clean (110) surface of tungsten, O atom (in C5H7O2; bonded to C, and to 2 W of the surface) of the adsorbed product of the step Cu(acac)2 → Cu(acac)* + acac*, coverage 0.88 per nm²
functional: r²SCAN ΔSCF on r²SCAN+rVV10 geometries
remark: not checked against measurements; the product may have lower forms
core-level O 1s binding-energy shift (relative to O bonded to 2 H in gaseous H2O, after adding the adsorbate-free surface's work function): -3.35 eV
initial-state part of the O 1s shift (relative to O bonded to 2 H in gaseous H2O, after adding the adsorbate-free surface's work function): 2.03 eV
final-state (screening) part of the O 1s shift (relative to O bonded to 2 H in gaseous H2O, after adding the adsorbate-free surface's work function): -5.38 eV

amorphous In-Ga oxide (In:Ga = 1:1), O atom (of a hydroxyl; neighbours Ga at 1.81 Å (which has 4 O), Ga at 1.90 Å (4 O); H at 1.016 Å; 1.02 Å from the defect) at interstitial H (charge -1; as a hydroxyl; nearest metals Ga at 2.4 Å, Ga at 2.6 Å, Ga at 2.6 Å, In at 2.7 Å and In at 3.4 Å)
functional: r²SCAN ΔSCF
remark: a learned potential made the glass; metals trap two of the electrons, and in HSE06 such forms are almost never as stable as charge +1; without the cell's charged background, about 0.2 eV higher per unit of positive charge
core-level O 1s binding-energy shift (relative to its element's mean in the defect-free film): 1.81 eV

zirconium silicate in I4_1/amd, (N_O–P_Si) defect complex, charge 0, atom: O with 1 P at 1.57 Å and 2 Zr at 2.21 to 2.31 Å, 1.6 Å from the defect
functional: r²SCAN ΔSCF
remark: such values missed their lab check
core-level O 1s binding-energy shift (relative to the perfect crystal): 0.63 eV
initial-state part of the O 1s shift (relative to the perfect crystal): 0.62 eV
final-state (screening) part of the O 1s shift (relative to the perfect crystal): 0.01 eV

clean hexagonal La2O3(0001), surface O atom (bonded to 2 La, and to C of the adsorbate; 1.6 Å above the adsorbate-free surface's top heavy atom) beside reacted hexafluorobutadiene (split into 3 × F (on La) and C4F3 (on La and O)), coverage 0.83 per nm²
functional: r²SCAN ΔSCF on r²SCAN+rVV10 geometries
remark: its lab check passed, but had no case like this; the substrate's O line converged slowly; other products may be lower; a little less sure, as it converged slowly
core-level O 1s binding-energy shift (relative to the substrate's own line): 4.61 eV
final-state (screening) part of the O 1s shift (relative to the substrate's own line): 1.41 eV

amorphous InGaO_x (In/Ga = 1/5), O atom (of a hydroxyl; neighbours Ga at 1.83 Å (which has 4 O); H at 0.983 Å; 0.98 Å from the defect) at interstitial H (charge -1; as a hydroxyl; nearest metals Ga at 2.3 Å, Ga at 2.5 Å, Ga at 2.6 Å, Ga at 2.7 Å and Ga at 2.7 Å)
functional: HSE06 ΔSCF on r²SCAN geometries
remark: a learned potential made the glass; metals trap two of the electrons, and in HSE06 such forms are almost never as stable as charge +1; includes a lasting rearrangement of the glass; without the cell's charged background, about 0.2 eV higher per unit of positive charge
core-level O 1s binding-energy shift (relative to its element's mean in the defect-free film): 0.26 eV

amorphous In-Ga-Zn oxide (In:Ga:Zn = 1:1:4), O atom (neighbours Zn at 1.88 Å (which has 4 O), Zn at 1.92 Å (4 O), In at 2.27 Å (6 O), Zn at 2.47 Å (4 O); 2.57 Å from the defect) at an O vacancy with one H 2.9 Å away (charge -1; as H on metal; the missing O was bonded to 4 Zn; the metals nearest to the vacant site are Zn at 1.1 Å, Zn at 1.6 Å, Zn at 2.2 Å, Zn at 3.2 Å and Zn at 3.3 Å)
functional: LAK ΔSCF on r²SCAN geometries
remark: not checked against measurements; a learned potential made the glass; metals trap two of the electrons, and in HSE06 such forms are almost never as stable as charge +1; includes a lasting rearrangement of the glass; without the cell's charged background, about 0.2 eV higher per unit of positive charge
core-level O 1s binding-energy shift (relative to its element's mean in the defect-free film): -0.86 eV

amorphous GaZnO_x (Ga/Zn = 1/1), O atom (neighbours Ga at 1.92 Å (which has 4 O), Ga at 1.92 Å (4 O), Zn at 2.04 Å (5 O), Zn at 2.08 Å (4 O)), defect-free, quenched sample 3
functional: r²SCAN ΔSCF
remark: not checked against measurements; a learned potential made the glass
core-level O 1s binding-energy shift (relative to its element's mean in the defect-free film): 0.39 eV

(001)Si/SiO2 structure at 1.5% equibiaxial compressive strain, O atom (bonded to 2 Si at 1.63 to 1.72 Å with an angle of 135°; 2.9 Å from the defect's centre; 0.5 Å into the Si from the interface) at a Si vacancy (charge -2; 2.1 Å into the Si from the interface) in a stack
functional: r²SCAN ΔSCF on HSE06 geometries
remark: atoms' shifts narrowly missed their lab check; one small model of the interface; includes this model's interface dipole
core-level O 1s binding-energy shift (relative to the mean line inside the amorphous SiO2 without the defect): -2.89 eV

alpha-quartz SiO2(0001) bearing 9.7 geminal silanol groups per square nanometer, O atom (in a molecule with no bond to the surface; bonded to C; accepting 2 H bonds from O) of intact adsorbed acetic acid, coverage 0.70 per nm²
functional: HSE06 ΔSCF on r²SCAN+rVV10 geometries
remark: not checked against measurements
core-level O 1s binding-energy shift (relative to O bonded to C in gaseous AcOH): 0.40 eV

a-HfO2 on a-In3GaZn2O8, O atom (bonded to 1 Zn at 1.99 Å and 3 In at 2.10 to 2.27 Å; 0.2 Å from the defect's centre; 4.1 Å into the amorphous In3GaZn2O8 from the interface) at an O vacancy (charge +2; 4.0 Å into the amorphous In3GaZn2O8 from the interface) in a stack
functional: HSE06 ΔSCF
remark: atoms' shifts narrowly missed their lab check; one small model of the interface; atoms move off their sites; the defect has rebonded away from its first site
core-level O 1s binding-energy shift (relative to the same atom without the defect): 1.61 eV

amorphous phase of In-Ga-Zn-O with 2:3:1 cation stoichiometry, O atom (of a hydroxyl; neighbours Zn at 1.99 Å (which has 5 O), In at 2.12 Å (5 O); H at 0.984 Å; 0.98 Å from the defect) at interstitial H (charge -1; as a hydroxyl; nearest metals Zn at 2.4 Å, Ga at 2.6 Å, In at 2.7 Å, In at 2.8 Å and Ga at 3.0 Å)
functional: LAK ΔSCF on r²SCAN geometries
remark: a learned potential made the glass; it may ionize in a larger cell; metals trap two of the electrons, and in HSE06 such forms are almost never as stable as charge +1; without the cell's charged background, about 0.2 eV higher per unit of positive charge
core-level O 1s binding-energy shift (relative to its element's mean in the defect-free film): 0.80 eV

monoclinic zirconia, (Ga_Zr–V_O) defect complex, charge -3, on the O site with 3 Zr at 2.05 to 2.16 Å, atom: O with 1 Ga at 1.89 Å and 2 Zr at 2.07 to 2.16 Å, 1.9 Å from the defect
functional: PBEsol ΔSCF on r²SCAN geometries
remark: such values missed their lab check
core-level O 1s binding-energy shift (relative to the same site in the perfect crystal): -0.46 eV
core-level O 1s binding-energy shift (relative to the mean over O's sites in the perfect crystal): -0.68 eV